Computed values

| crystal | symmetry | case | functional | remark | result |
|---|---|---|---|---|---|
| AlN | - | Hf substituting for Al ($\mathrm{Hf_{Al}}$), charge -1, spin 1, about Cs symmetry | DD-PBE0 on HSE06 geometries | the ground state is unsure | integrated spin density summed over all Al sites 0.69 electrons; integrated spin density summed over all Hf sites 0.71 electrons; integrated spin density summed over all N sites 0.61 electrons |
| θ-Al2O3 | C2/m | interstitial H next to interstitial H, charge +1, spin 1/2, about C1 symmetry | r2SCAN on HSE06 geometries | this charge is never the stable one | integrated spin density summed over all Al sites 0.07 electrons; integrated spin density summed over all H sites 0.55 electrons; integrated spin density summed over all O sites 0.39 electrons |